{"compound": "amorphous SiO2 with 4.1 OH/nm²", "system": "HfCl4 adsorbed on a full inhibitor layer of butanoic acid (bound by nPrCOOH + OH* → C4H7O2* + H2O; 3.4 per nm²), in-plane cell area 1.45 nm²", "method": "transition-state theory on optB88-vdW//r2SCAN+rVV10", "remark": "not checked against measurements; one patch of a glass that a learned potential made; the slab has a lower form; with estimated vibrations", "Arrhenius activation energy of molecular desorption (250 °C) [eV]": 1.67, "log10 of the rate constant of molecular desorption in s⁻¹ (150 °C)": -1.9, "log10 of the rate constant of molecular desorption in s⁻¹ (250 °C)": 1.9, "log10 of the rate constant of molecular desorption in s⁻¹ (350 °C)": 4.5}
{"compound": "amorphous Al2O3 with 7.2 F per nm²", "system": "HfCl4 adsorbed, 1.11 nm² cell", "method": "transition-state theory on rev-vdW-DF2//r2SCAN+rVV10", "remark": "not checked against measurements; includes a rearrangement of the surface; one patch of a glass that a learned potential made; the slab has a lower form", "Arrhenius activation energy of molecular desorption (250 °C) [eV]": 1.02, "log10 of the rate constant of molecular desorption in s⁻¹ (150 °C)": 5.7, "log10 of the rate constant of molecular desorption in s⁻¹ (250 °C)": 8.1, "log10 of the rate constant of molecular desorption in s⁻¹ (350 °C)": 9.6, "log10 of the rate constant of molecular desorption in s⁻¹ (450 °C)": 10.7}
{"compound": "Ru (0001), bare", "system": "bis(ethylcyclopentadienyl)ruthenium adsorbed on a full inhibitor layer of hexafluoroacetylacetone (enol) (bound by Hhfac → C5HO2F6* + ½ H2; 2.5 per nm²), in-plane cell area 1.57 nm²", "method": "transition-state theory on optB88-vdW//r2SCAN+rVV10", "remark": "not checked against measurements; with estimated vibrations", "Arrhenius activation energy of molecular desorption (250 °C) [eV]": 0.81, "log10 of the rate constant of molecular desorption in s⁻¹ (150 °C)": 8.6, "log10 of the rate constant of molecular desorption in s⁻¹ (250 °C)": 10.5, "log10 of the rate constant of molecular desorption in s⁻¹ (350 °C)": 11.7}
{"compound": "amorphous Si3N4 with 4.3 NH2 and 4.3 NH per nm²", "system": "benzoic acid adsorbed, 1.16 nm² cell", "method": "transition-state theory on ωB97M-V//r2SCAN+rVV10", "remark": "not checked against measurements; one patch of a glass that a learned potential made; the slab has a lower form", "Arrhenius activation energy of molecular desorption (250 °C) [eV]": 1.09, "log10 of the rate constant of molecular desorption in s⁻¹ (150 °C)": 5.3, "log10 of the rate constant of molecular desorption in s⁻¹ (250 °C)": 7.8, "log10 of the rate constant of molecular desorption in s⁻¹ (350 °C)": 9.5, "log10 of the rate constant of molecular desorption in s⁻¹ (450 °C)": 10.7}
{"compound": "bare W(110)", "system": "MoOCl4 adsorbed on a full inhibitor layer of pyridine (bound by pyridine → C5H4N* + ½ H2; 4.7 per nm²), 1.48 nm² cell", "method": "transition-state theory on rev-vdW-DF2//r2SCAN+rVV10", "remark": "not checked against measurements; each molecule is taken to wait as the bound ion; the adsorbed precursor is ionized, so this holds only at about one per cell; with estimated vibrations", "Arrhenius activation energy of molecular desorption (400 °C) [eV]": 2.00, "log10 of the rate constant of molecular desorption in s⁻¹ (250 °C)": -2.7, "log10 of the rate constant of molecular desorption in s⁻¹ (400 °C)": 1.6, "log10 of the rate constant of molecular desorption in s⁻¹ (550 °C)": 4.3}
{"compound": "amorphous HfO2 with 6.7 OH/nm²", "system": "3-hexyne adsorbed, in-plane cell area 1.19 nm²", "method": "transition-state theory on r2SCAN+rVV10", "remark": "not checked against measurements; one patch of a glass that a learned potential made", "Arrhenius activation energy of molecular desorption (250 °C) [eV]": 0.85, "log10 of the prefactor of molecular desorption in s⁻¹ (250 °C)": 17.0, "log10 of the rate constant of molecular desorption in s⁻¹ (150 °C)": 6.9, "log10 of the rate constant of molecular desorption in s⁻¹ (250 °C)": 8.8, "log10 of the rate constant of molecular desorption in s⁻¹ (350 °C)": 10.1, "log10 of the rate constant of molecular desorption in s⁻¹ (450 °C)": 11.0}
{"compound": "bare Mo(110)", "system": "benzotriazole adsorbed, 1.12 nm² cell", "method": "transition-state theory on optB88-vdW//r2SCAN+rVV10", "remark": "not checked against measurements", "Arrhenius activation energy of molecular desorption (250 °C) [eV]": 3.54, "log10 of the rate constant of molecular desorption in s⁻¹ (150 °C)": -22.7, "log10 of the rate constant of molecular desorption in s⁻¹ (250 °C)": -14.6, "log10 of the rate constant of molecular desorption in s⁻¹ (350 °C)": -9.2, "log10 of the rate constant of molecular desorption in s⁻¹ (450 °C)": -5.3}